First-principles data

* CoAg₂Cu₅ [P3m1], -2.25% uniaxial deformation along [11̄00], cell otherwise fixed: DFT (PBE) density of electronic states g(E) within roughly 0.2 eV on either side of the Fermi level 0.483 states/eV per atom, spin polarisation near the Fermi level -35.48 %, largest atomic spin magnetic moment 1.701 μ_B, ΔE vs. the undeformed cell 4.796 meV/atom, uniaxial tensile stress (negative in compression) -4.987 GPa
* ordered Ge₀.₅SiSn₀.₅C [P3m1]: DFT (LDA) density of electronic states g(E) within roughly 0.2 eV on either side of the Fermi level 0.309 states/eV per atom
* 1T-PtSe₂, under uniaxial strain of +1% in the [0001] direction: DFT (LDA) density of electronic states g(E) within roughly 0.2 eV on either side of the Fermi level 0.251 states/eV per atom, avg. Fermi velocity vF 4.838 10⁵ m/s, ΔE vs. the undeformed cell 0.198 meV/atom, uniaxial tensile stress (negative in compression) 0.519 GPa
* WZrRuN3 [P-6], on the lattice of TaZrRuN3: DFT (PBEsol) density of electronic states g(E) within roughly 0.2 eV on either side of the Fermi level 0.730 states/eV per atom
* TaSbSe₅ [I4mm]: DFT (PBEsol) density of electronic states g(E) within roughly 0.2 eV on either side of the Fermi level 0.434 states/eV per atom
* Ge₂C₃ [R3m], at 8 GPa: r2SCAN+rVV10 density of electronic states g(E) within roughly 0.2 eV on either side of the Fermi level 0.149 states/eV per atom
* LiFeNb₂O₆ [Pmm2], at 8 GPa: DFT (PBEsol) density of electronic states g(E) within roughly 0.2 eV on either side of the Fermi level 0.387 states/eV per atom, spin polarisation near the Fermi level -87.74 %, largest atomic spin magnetic moment 3.181 μ_B
* MgCu₃O₄ [P4̄3m], at 4 GPa: vdW-DF-cx density of electronic states g(E) within roughly 0.2 eV on either side of the Fermi level 1.039 states/eV per atom, spin polarisation near the Fermi level -4.99 %, largest atomic spin magnetic moment 0.222 μ_B
* AuCuSn2 [P-6m2], -1% uniaxial strain along [1-100]: DFT (PBE) density of electronic states g(E) within roughly 0.2 eV on either side of the Fermi level 0.340 states/eV per atom
* TaNbC2 [R-3m], +2.25% biaxial strain in the (0001) plane: DFT (PBE) density of electronic states g(E) within roughly 0.2 eV on either side of the Fermi level 0.334 states/eV per atom, avg. Fermi velocity vF 7.382 10⁵ m/s
* B2 TiPt [Pm3̄m], at 9 GPa: DFT (PBE) density of electronic states g(E) within roughly 0.2 eV on either side of the Fermi level 1.380 states/eV per atom, avg. Fermi velocity vF 4.017 10⁵ m/s
* WVCN [P2/m]: TPSS density of electronic states g(E) within roughly 0.2 eV on either side of the Fermi level 0.295 states/eV per atom
* CoPdNi₂Ge₄ [Pm]: DFT (PBE) density of electronic states g(E) within roughly 0.2 eV on either side of the Fermi level 0.326 states/eV per atom
* Hf₉Nb [P6̄m2], at 10 GPa: DFT (PBEsol) density of electronic states g(E) within roughly 0.2 eV on either side of the Fermi level 0.968 states/eV per atom
* Hg₃S₂Se [P3̄m1], lattice parameters set to Pb₃S₂Se values: DFT (PBE) density of electronic states g(E) within roughly 0.2 eV on either side of the Fermi level 0.506 states/eV per atom
* GeSi3C [R3m], +1.2% biaxial strain in the (0001) plane: DFT (PBE) density of electronic states g(E) within roughly 0.2 eV on either side of the Fermi level 0.081 states/eV per atom, ΔE vs. the undeformed cell 2.620 meV/atom, ⟨σ∥⟩ (tension positive) 2.177 GPa
* Zn₂Sb₂Te₅ [P3̄m1]: PBE+D3(BJ) (remark: doubtful) density of electronic states g(E) within roughly 0.2 eV on either side of the Fermi level 0.133 states/eV per atom
* L10 PtZn [P4/mmm]: DFT (r2SCAN) density of electronic states g(E) within roughly 0.2 eV on either side of the Fermi level 0.216 states/eV per atom
* ordered GaSb₀.₇₅P₀.₂₅ [P4̄3m], +0.5% (001) biaxial strain: DFT (PBEsol) density of electronic states g(E) within roughly 0.2 eV on either side of the Fermi level 0.020 states/eV per atom, ΔE vs. the undeformed cell 0.254 meV/atom, ⟨σ∥⟩ (tension positive) 0.448 GPa
* rock-salt ZrS: DFT (PBEsol) density of electronic states g(E) within roughly 0.2 eV on either side of the Fermi level 0.713 states/eV per atom, avg. Fermi velocity vF 7.717 10⁵ m/s
* Ru3SnC [Pm-3m]: DFT (PBEsol) density of electronic states g(E) within roughly 0.2 eV on either side of the Fermi level 0.327 states/eV per atom
* MgGeSi₂P₄ [I4̄]: r2SCAN+rVV10 density of electronic states g(E) within roughly 0.2 eV on either side of the Fermi level 0.192 states/eV per atom
* CoCu [P63/mmc]: DFT (r2SCAN) density of electronic states g(E) within roughly 0.2 eV on either side of the Fermi level 0.562 states/eV per atom, avg. Fermi velocity vF 5.049 10⁵ m/s, spin polarisation near the Fermi level -52.09 %, largest atomic spin magnetic moment 1.989 μ_B
* VWC [Pmn2₁], under uniaxial strain of +0.8% in the [100] direction: revPBE density of electronic states g(E) within roughly 0.2 eV on either side of the Fermi level 0.534 states/eV per atom
* Ti₆GaAs [P6̄m2]: DFT (PBEsol) density of electronic states g(E) within roughly 0.2 eV on either side of the Fermi level 0.898 states/eV per atom
* Al₂NP [P3m1]: r2SCAN+SOC density of electronic states g(E) within roughly 0.2 eV on either side of the Fermi level 0.230 states/eV per atom
* ZrTiGe2 [P4/mmm]: DFT (PBE) density of electronic states g(E) within roughly 0.2 eV on either side of the Fermi level 0.297 states/eV per atom, modulus of rigidity (Hill average) 35.87 GPa, Hill Young's modulus EH 96.87 GPa, relative energy vs. the P6̄m2 polymorph 42.48 meV/atom
* Hf₃Te₄ [R3̄m], +1.5% (0001) biaxial strain: rev-vdW-DF2 density of electronic states g(E) within roughly 0.2 eV on either side of the Fermi level 0.765 states/eV per atom
* ordered Pt₂Ge₀.₅Si₀.₅ [P6̄m2], at 6 GPa: DFT (PBE) density of electronic states g(E) within roughly 0.2 eV on either side of the Fermi level 0.478 states/eV per atom
* CuZnS₂ [P3m1]: DFT (PBEsol) density of electronic states g(E) within roughly 0.2 eV on either side of the Fermi level 0.457 states/eV per atom, avg. Fermi velocity vF 4.032 10⁵ m/s, modulus of rigidity (Hill average) 27.25 GPa, Hill Young's modulus EH 73.90 GPa, c11 121.0 GPa, c12 68.10 GPa
* VNiSi [F-43m], +4.5% biaxial strain in the (111) plane: LDA (VWN) density of electronic states g(E) within roughly 0.2 eV on either side of the Fermi level 1.395 states/eV per atom, avg. Fermi velocity vF 1.299 10⁵ m/s, spin polarisation near the Fermi level 78.02 %, largest atomic spin magnetic moment 0.703 μ_B
* Fe₂Pt [R32]: vdW-DF density of electronic states g(E) within roughly 0.2 eV on either side of the Fermi level 1.093 states/eV per atom, spin polarisation near the Fermi level -68.64 %, largest atomic spin magnetic moment 2.805 μ_B